Compound  Space group  Theory  Remark  Magnetic moment [μ_B/atom]
tetragonal BaCu8Si4  I4/mcm, #140  r2SCAN  -  0.0
Ca7BeGe16O40  Cm  r2SCANh  -  0.0
monoclinic ordered Ga0.0625Al1.9375SiTe  P2, #3  HSEsol  -  0.0
rhombohedral HfGa8C7  R-3m, #166  r2SCAN  -  0.0
triclinic CNS2F5  P-1, #2  r2SCAN+rVV10  -  0.0
Hf3Ni3Zn2  P63/mcm  r2SCAN  -  0.0
tetragonal Na2Ti2As2O  I4/mmm, #139  r2SCAN  -  0.0
Cu2InAlS4  I-4  HSE06+D3  -  0.0
Mg3Al4Mo(HPO4)4(PO4)4·8H2O  P1  r2SCAN  -  0.1
Cu20GeO12(AsO4)7  P1  r2SCAN+U  the magnetic order is undecided  0.0
hexagonal Zr2NTe  P63/mmc, #194  r2SCAN  -  0.0
tetragonal KAgSn3  I4mm, #107  r2SCAN+rVV10  -  0.0